Calculated properties

Compound	Space group	Case	Method	Remark	Result
Zr-terminated CrB-type ZrAl(010) with a flat, clean surface	-	cut with its top layer 0.96 Å above the next (Al) layer, primitive surface cell	r²SCAN + Boltzmann transport	this method missed its lab check on pure metals	diffuseness 1 - p of electron scattering (share of drift momentum lost, 0 if specular) 0.089; added resistivity times thickness per surface of a thick film (averaged over current directions) 1.79 μΩ cm nm; added resistivity times thickness per surface of a thick film (current along [100]) 0.32 μΩ cm nm; added resistivity times thickness per surface of a thick film (current along [001]) 3.25 μΩ cm nm; diffuseness 1 - p of electron scattering (share of drift momentum lost, 0 if specular) (before relaxation) 0.080; added resistivity times thickness per surface of a thick film (if it were fully diffuse) 20.12 μΩ cm nm
bare wurtzite ZnO(10-10)	-	ordered monolayer of the thiol C18H38S (R-SH → RS* + H*, R = octadecyl, H* on a surface anion), 3.98 molecules per nm², 2 per cell	rev-vdW-DF2	this kind of calculation missed its lab check; such tilts were far too large	mean tilt of the tails from the surface normal 46 degrees
gaseous BMe(NEt2)⁻	-	singlet, anion of: (diethylamido)(methyl)boron	ωB97X-D3(BJ)	more diffuse functions might bind the anion more; the ion is at best metastable	zero-point energy 4.843 eV
bare Cu(111)	-	inhibitor layer of 3-hexyne (bound by hexyne → C6H9* + ½ H2), 1.48 nm² cell	rev-vdW-DF2//r²SCAN+rVV10	r2SCAN+rVV10 missed its lab check on layers' densities and losses	reaction energy per added molecule (from 0 to 0.7 per nm²) -0.55 eV; reaction energy per added molecule (from 0.7 to 1.3 per nm²) -0.44 eV; reaction energy per added molecule (from 1.3 to 2 per nm²) -0.48 eV; reaction energy per added molecule (from 2 to 2.7 per nm²) -0.19 eV; reaction energy per added molecule (from 2.7 to 3.4 per nm²) 0.34 eV
monoclinic Ga2O3	-	Y-on-Ga substitution (Y_Ga), at the 4i position with 6 O nearest neighbours, average bond length 2.00 Å, with elemental reservoirs	rev-vdW-DF2 with HSE06 band edges	not checked against measurements	formation energy with Fermi level in mid gap -3.35 eV; most stable charge with Fermi level in mid gap 0.00 e
non-crystalline Ga-Zn oxide of metal composition Ga:Zn = 2:1	-	O atom (bonded to 3 Ga; to 2 Ga and 1 Zn without the defect; 4.00 Å from the defect) at an O vacancy holding one H (charge +1; as H on metal; the missing O was bonded to 2 Ga and 1 Zn; nearest metals Ga at 1.8 Å, Zn at 2.2 Å, Ga at 2.8 Å, Ga at 3.1 Å and Ga at 3.3 Å)	HSE06 on r²SCAN geometries	such values missed their lab check; a learned potential made the glass	quadrupole coupling C_Q of ¹⁷O 4.55 MHz
CH2NCH adsorbate on the aluminum-terminated (001) face of θ-CuAl2	-	-	rev-vdW-DF2	this method missed its lab check	formation energy (against CH4(g), NH3(g) and H2(g)) 2.04 eV
exchange equilibrium [WO2(HPO4)(OH)2(H2O)]^2- + H3PO4 <=> [WO2(HPO4)(H2PO4)(OH)(H2O)]^2- + H2O in aqueous medium	-	ligand, in any protonation state: phosphate	ωB97M-V/SMD//B3LYP-D4 with 12 explicit outer waters plus a DLPNO-CCSD(T) correction found without them	not checked against measurements, and ωB97M-V/SMD's mean absolute error on binding constants is 1.8 log units	log10 of the equilibrium constant at 25 °C 3.7
amorphous SiO2 with 4.1 OH groups/nm²	-	C atom (in C9H24HfN3; bonded to 2 H, N and C; one of 3 alike) of the adsorbed product of the step O-H* + Hf(NEtMe)4 → O-Hf(NEtMe)3* + HNEtMe, surface concentration Γ = 0.69 nm⁻²	r²SCAN ΔSCF on r²SCAN+rVV10 geometries	not checked against measurements; one small patch, and a learned potential made the glass; the surface is metastable, as it has a lower form; the product may have lower forms	core-level C 1s binding-energy shift (relative to C bonded to 2 H, N and C in gaseous Hf(NEtMe)4) 0.30 eV; initial-state part of the C 1s shift (relative to C bonded to 2 H, N and C in gaseous Hf(NEtMe)4) 0.91 eV; final-state (screening) part of the C 1s shift (relative to C bonded to 2 H, N and C in gaseous Hf(NEtMe)4) -0.61 eV
orthorhombic Pca2_1 Hf0.5Zr0.5O2 doped with Ge on 6.25% of the cation sites, with uncompensated vacancies on 1.56% of the O sites	-	stress-free, one Hf15Zr15Ge2O63 SQS, homogeneous ferroelectric reversal along the tetragonal-mediated path	r²SCAN+rVV10	the tetragonal structure is distorted	mean travel of the anions relative to the cations 0.470 Å; effective charge of an anion over its travel -1.98 e
gas-phase formation of the bare Nb⁺ ion via e⁻ + Nb(SH) → Nb⁺ + SH + 2e⁻	-	-	ωB97M-V//ωB97X-D3(BJ)	not checked against measurements; an atom's spin-orbit lowering may be too small	thermochemical threshold energy at 0 K 10.10 eV
cubic-derived (Fm-3m) HfO2 (110) film with 8 layers of metal ions and vacuum on both sides	-	H2O adsorbed on both faces, 3 per 36 Å² on each	PBEsol on r²SCAN+rVV10 geometries	not checked against measurements	energy of the crystal that it was cut from relative to the bulk monoclinic (P21/c) phase 203.4 meV per cation
m-phase HfO2 (P21/c) with a titanium content of 3.12% of all cations	-	stress-free, Hf31TiO64 SQS supercell, one configuration	r²SCAN+rVV10	-	monoclinic angle 99.3 degrees; volume per cation site 34.10 Å³
gaseous As(OH)2	-	name: dihydroxoarsenic	binary-encounter-Bethe (BEB) theory on Hartree-Fock orbitals with an ωB97M-V threshold	not checked against measurements	peak total electron-impact ionization cross section 6.95 Å²; electron energy at the peak of the ionization cross section 80 eV
H2O/2OH defect from one additional water molecule in amorphous In-Ga-Zn-O (cation composition 1:1:4)	-	at a site beside a void where it rests at charge 0 as two hydroxyls, with O bonded to Ga at 1.88 Å, Zn at 2.04 Å, Zn at 2.30 Å, and O bonded to Zn at 1.93 Å, Zn at 1.99 Å	hybrid DFT (HSE06)	a learned potential made the glass; not checked against measurements, and a related check on crystals missed; one site in one model	energy as two hydroxyls less that as the whole molecule -0.19 eV
Zn at the coincidence interface of Cu(111) with bcc Ta(110)	-	substituting for Cu 3.1 Å from the interface plane, one solute atom per 0.78 nm², matched at 14:10 surface cells, rotated by 10.2°, Ta strained by 3.1% and -2.7%	DFT (r2SCAN)	not checked against measurements; an idealized interface, with no sites tried inside the Ta	segregation energy from a substitutional site in bulk Cu (negative if bound) -0.07 eV
hcp Ru(0001) / 7.3 Cl atoms per nm² / CsCl-type NiAl(110) junction	-	bottom-up, matched 13:7 in-plane cells, ≤ 1.1% lattice strain, aligned close-packed directions	DFT (PBEsol)	the same calculation in r2SCAN missed its lab check; an idealized interface; the parted faces rebuild; a lower structure may exist	work of separation (at the weakest cut) 1.20 J/m²
bare, unpassivated (100) TiN	-	surface Ti atom (bonded to 5 N, and to Cl of the adsorbate; 0.1 Å below the adsorbate-free surface's top heavy atom) beside intact adsorbed SiMe3Cl, surface concentration Γ = 0.86 nm⁻²	r²SCAN ΔSCF on r²SCAN+rVV10 geometries	its lab check passed, but had no case like this; its calibration, in a metal, may not carry over; at best metastable, as a reacted form is lower	core-level Ti 2p3/2 binding energy (from the Fermi level, calibrated to one measured line) 454.82 eV
non-crystalline Si3N4 with 4.3 surface NH2 and 4.3 surface NH per square nanometer	-	reaction N-H* + SiH3Me → N-SiH2Me* + H2 (SiH3Me = methylsilane), surface cell area 1.16 nm², p = 10 Pa	transition-state theory on rev-vdW-DF2//r²SCAN+rVV10	this method missed its lab check on sticking probabilities; its edge-sharing tetrahedra may be unusually reactive; one patch of a glass that a learned potential made; the slab has a lower form	Arrhenius activation energy of the reaction from the adsorbed state (250 °C) 1.27 eV; log10 of the rate constant of the reaction from the adsorbed state in s⁻¹ (250 °C) -1.7; log10 of the reverse rate constant in s⁻¹ (250 °C) -8.4; log10 of the reaction probability per collision (250 °C) -15.0
reaction 1/2 [RhCl(CO)2]2(g) + O2(g) → Rh(s) + 2 CO2(g) + 1/2 Cl2(g)	-	-	CCSD(T) with measured sublimation enthalpies	-	reaction enthalpy at 298 K -3.96 eV
Si at the Σ9 (114)[1-10] symmetric tilt grain boundary in bcc Mo	-	substituting for Mo 3.6 Å from the boundary plane, one solute atom per 0.84 nm²	DFT (r2SCAN)	this method missed its lab check	segregation energy from a substitutional site in bulk Mo (negative if bound) -0.05 eV
ordered Hf0.5Zr0.5O2	Pc	Al-on-Hf substitution (Al_Hf), polar orthorhombic phase, Hf and Zr in alternate (001) planes, charge 0, spin 1/2, about C1 symmetry, nucleus: Hf with 7 O at 2.04 to 2.27 Å, 3.73 Å from the atom with the most spin	PBEsol on HSE06 geometries	a lower, rearranged state exists; the isotropic part lacks core polarization	isotropic ¹⁷⁷Hf hyperfine coupling a -6.30 MHz; axial ¹⁷⁷Hf hyperfine coupling b (A∥ = a + 2b) 0.11 MHz
anatase (TiO2)	-	defect pair of H at an interstitial site and an Al-on-Ti substitution (H_i–Al_Ti), charge 0, atom: O with 2 Ti at 1.90 to 1.91 Å and 1 Al at 1.91 Å, 1.9 Å from the defect	PBEsol ΔSCF on r²SCAN geometries	such values missed their lab check	core-level O 1s binding-energy shift (relative to the perfect crystal) -0.05 eV
Ti substituting for Ir at the Σ5 (310)[001] symmetric tilt grain boundary in CsCl-type IrAl	-	one solute atom per 0.85 nm²	DFT (PBEsol)	not checked against measurements	Rice-Wang change in the work of separation per solute atom (negative if embrittling) (solute at its most stable site on either fracture surface) -0.79 eV
otherwise H-saturated Si(110)	-	reaction SiH4(g) → SiH3* + H* (dissociative adsorption) at two bonded surface atoms (bare Ge and bare Ge), surface cell area 1.25 nm²	transition-state theory on r²SCAN+rVV10	this method missed its lab check on barriers	log10 of the rate of crossing the barrier in s⁻¹ (from the gas at 1 Torr, per free site, 400 °C) -0.3; log10 of the rate of crossing the barrier in s⁻¹ (from the gas at 1 Torr, per free site, 600 °C) 0.4; log10 of the rate of crossing the barrier in s⁻¹ (from the gas at 1 Torr, per free site, 800 °C) 1.0; log10 of the rate of crossing the barrier in s⁻¹ (from the gas at 1 Torr, per free site, 1000 °C) 1.3; log10 of the rate constant of crossing the barrier in s⁻¹ (from the adsorbed state, 400 °C) 6.8; log10 of the rate constant of crossing the barrier in s⁻¹ (from the adsorbed state, 600 °C) 7.9
single Mo adatom on Cu-substituted Ta(110) (Cu in 1/4 of the top layer)	-	-	r²SCAN+rVV10	the added element's arrangement is assumed	distance to the nearest Ta atom (at the easiest hop's saddle) 2.40 Å; height above the clean surface's outermost atom (at the easiest hop's saddle) 1.79 Å; Bader charge (at the easiest hop's saddle) -0.34 e; magnitude of its Hirshfeld spin moment (at the easiest hop's saddle) 1.25 μB
splitting of Si(OSiH3)2(CH3)–OSiH3 (a cluster mimicking low-k organosilica) at the Si–O bond by NH3 under aqueous conditions	-	associative attack at 1 molar etchant, with 3 more water molecules included explicitly	ωB97M-V/SMD//B3LYP-D4	this method missed its lab check	Gibbs energy of the reactant complex relative to the separated reactants (25 °C) 35.2 kJ/mol; Gibbs energy of the first transition state relative to the separated reactants (Si-N forms, 25 °C) 67.7 kJ/mol; Gibbs energy of the intermediate relative to the separated reactants (adduct, 25 °C) 66.3 kJ/mol; Gibbs energy of the second transition state relative to the separated reactants (Si-O breaks, 25 °C) 135.2 kJ/mol; Gibbs energy of the product complex relative to the separated reactants (25 °C) 71.4 kJ/mol
MoP (molybdenum phosphide)	P-6m2	freestanding 0.8 nm (0001) film, 5 atomic layers, Mo-terminated on both sides, ordered N adlayer of 5.5 atoms/nm² on the top surface, T = 300 K, transport along [11-20]	RPBE on rescaled r²SCAN geometries	not checked against measurements; for the clean film: functionals differ widely on its moments	ratio to the clean film's ballistic conductance (along the same crystal direction) 0.408
8-formula-unit perovskite BaTiO3 cell containing 1 Ba in place of Ti and 1 vacant O site	-	stress-free monoclinic Cm phase, most stable ordering found, pseudocubic frame with a ≤ b ≤ c	DFT (PBEsol)	not checked against measurements; an anion lies between two sites, so this means little; the cell is polar, so this may be a frozen ferroelectric's response; includes local shifts around the defects	ionic polarization from formal charges 34.6 μC/cm²
amorphous In-Ga oxide (In:Ga = 1:5)	-	Ga atom (bonded to 5 O; to 6 O without the defect; 2.48 Å from the defect) at an O vacancy (charge 0; the missing O was bonded to 1 In and 2 Ga; nearest metals In at 1.5 Å, Ga at 1.8 Å, Ga at 2.5 Å, Ga at 3.4 Å and Ga at 3.7 Å)	HSE06 on r²SCAN geometries	such values missed their lab check; a learned potential made the glass	quadrupole coupling C_Q of ⁷¹Ga 21.8 MHz
amorphous In-Ga-Zn-O (In:Ga:Zn = 4:2:3)	-	O atom (bonded to 2 In and 1 Ga at 1.86 to 2.10 Å), no defects, quench #3	DFT (r2SCAN)	such values missed their lab check; a learned potential made the glass	quadrupole coupling C_Q of ¹⁷O 6.33 MHz; field-gradient asymmetry η 0.12
diamond cubic Si	-	defect pair of F at an interstitial site and a substitutional Sn dopant (F_i–Sn_Si), charge 0, spin 1/2, about Cs symmetry, nucleus: Si with 3 Si at 2.33 Å and 1 Sn at 2.51 Å, 2.51 Å from the atom with the most spin	r²SCAN on HSE06 geometries	this charge is never the stable one; probably depends on the cell's size; the isotropic part lacks core polarization	isotropic ²⁹Si hyperfine coupling a -40.8 MHz; axial ²⁹Si hyperfine coupling b (A∥ = a + 2b) -3.36 MHz